Simulation summary

Crystal & Symmetry & System & Theory & Remark & Result \\
\hline
Ta2Pt2Se5Te3 & P3m1 & Br incorporated on the Se sublattice (site 5 of 5), 1 out of 20 & rev-vdW-DF2 & - & density of states within about 0.4 eV of the Fermi level 0.426 states/eV per atom \\
Ca5ZnPb3 & P63/mcm & - & vdW-DF3-opt1 & - & density of states within about 0.4 eV of the Fermi level 0.619 states/eV per atom \\
delta-AuSn & P63/mmc & Ni incorporated on the Au sublattice, 1 out of 16 & HSEsol & doubtful & density of states within about 0.4 eV of the Fermi level 0.262 states/eV per atom \\
HfNi4Al3 & R-3m & Ge incorporated on the Al sublattice (8-fold site), 1 out of 12 & r2SCAN & - & density of states within about 0.4 eV of the Fermi level 0.519 states/eV per atom \\
Hf2ZrTiTe8 & - & neutral vacant Hf site in a sheet, 36 atoms/cell & r²SCAN+SOC & - & density of states within about 0.4 eV of the Fermi level 0.355 states/eV per atom \\
InGa2N2As & P3m1 & neutral In antisite on the As site, 24 atoms/cell & HSE06 & - & density of states within about 0.4 eV of the Fermi level 0.066 states/eV per atom \\
AgCr4MnSe8 & I-4m2 & - & TM & - & density of states within about 0.4 eV of the Fermi level 0.275 states/eV per atom; spin polarisation near the Fermi level 79.82 %; largest spin moment on one atom 4.146 μB \\
Y2IrRh & P4/mmm & neutral Y antisite on the Ir site, 32 atoms/cell & LDA & - & density of states within about 0.4 eV of the Fermi level 0.524 states/eV per atom \\
Ni2B & I4/mcm & Te substituting for B, 1 in 8 & LDA & - & density of states within about 0.4 eV of the Fermi level 0.606 states/eV per atom \\
Au7Cu2 & P-62m & - & r2SCAN & doubtful & density of states within about 0.4 eV of the Fermi level 0.307 states/eV per atom \\
Hf2Pt9Ga & P4/mmm & neutral Ga antisite on the Pt site (site 2 of 4), 24 atoms/cell & PBEsol & - & density of states within about 0.4 eV of the Fermi level 0.291 states/eV per atom \\
PdCoGe & P-62m & Fe incorporated on the Co sublattice, 1 out of 9 & SOGGA & not the ground state; doubtful: the cells may differ in a second way, such as a distortion that only some of them made, so their differences needn't come from the stated change & density of states within about 0.4 eV of the Fermi level 0.961 states/eV per atom; spin polarisation near the Fermi level -64.06 %; net spin moment of the cell 10.53 μB \\
Cr3WMo2C6 & P3m1 & - & PBEsol & - & density of states within about 0.4 eV of the Fermi level 0.297 states/eV per atom \\
ZrV4W & F-43m & - & LAK & - & density of states within about 0.4 eV of the Fermi level 1.343 states/eV per atom \\
Sn3Ge7Si2 & C2 & neutral Ge vacancy (site 3 of 6), 36-atom cell & r2SCAN & - & density of states within about 0.4 eV of the Fermi level 0.173 states/eV per atom \\
Ir3InAl2 & P4/mmm & Si incorporated on the In sublattice, 1 out of 4 & PBEsol+D3(BJ)-ATM & doubtful & density of states within about 0.4 eV of the Fermi level 0.229 states/eV per atom \\
YZrSe3 & P-1 & - & TM & - & density of states within about 0.4 eV of the Fermi level 0.469 states/eV per atom \\
ZrNi4Cu & F-43m & - & HSE12 & - & density of states within about 0.4 eV of the Fermi level 0.353 states/eV per atom \\
Sc2TaRh9 & P4/mmm & neutral Sc vacancy, 48-atom cell & r²SCAN+SOC & - & density of states within about 0.4 eV of the Fermi level 0.859 states/eV per atom \\
Sr2Ir4InGe3 & P-4m2 & - & r²SCAN+SOC & - & density of states within about 0.4 eV of the Fermi level 0.424 states/eV per atom \\
NbCu4 & I4/m & - & EV93 & - & density of states within about 0.4 eV of the Fermi level 0.601 states/eV per atom \\
Ti4NbAl5 & Cm & neutral Nb self-interstitial, 30 atoms/cell & r²SCAN+D3(BJ)-ATM & doubtful: a label or description may not fit the structure that was computed & density of states within about 0.4 eV of the Fermi level 0.689 states/eV per atom \\
YScSb2 & P-3m1 & neutral vacant Y site, 36 atoms/cell & mBEEF & - & density of states within about 0.4 eV of the Fermi level 0.248 states/eV per atom \\
Hf7PdN8 & P1 & middle one of the dopant pairs & HSE12s & doubtful: a label or description may not fit the structure that was computed & density of states within about 0.4 eV of the Fermi level 0.183 states/eV per atom \\
Hf4Zn5GaAl6 & Fmmm & middle pair & PBEsol & doubtful: the average over energy may be far from the value at the Fermi level itself, and can even change the other way & density of states within about 0.4 eV of the Fermi level 0.274 states/eV per atom \\
312 MAX phase Zr3C2Sn & - & Mo incorporated on the Zr sublattice (3-fold site), 1 out of 18 & PBEsol & - & density of states within about 0.4 eV of the Fermi level 0.339 states/eV per atom \\
HfAuZn4 & P6/mmm & - & r2SCAN & - & density of states within about 0.4 eV of the Fermi level 0.339 states/eV per atom \\
Nb5Si4 & P63/mcm & - & HSE06 & - & density of states within about 0.4 eV of the Fermi level 0.420 states/eV per atom \\
Pd7Ag5 & Pmm2 & - & PBEsol & - & density of states within about 0.4 eV of the Fermi level 0.832 states/eV per atom \\
W3GeSi5 & Fmm2 & Nb incorporated on the W sublattice (next to 3 Ge and 7 Si), 16.7% Nb doping & PBEsol & - & density of states within about 0.4 eV of the Fermi level 0.220 states/eV per atom \\
TiRu4Al3 & I4/mmm & - & rev-vdW-DF2 & - & density of states within about 0.4 eV of the Fermi level 0.686 states/eV per atom \\
Sr3TiAl2O9 & P-3m1 & neutral O vacancy (next to 2 Al), 45-atom cell & r2SCAN & - & density of states within about 0.4 eV of the Fermi level 0.425 states/eV per atom \\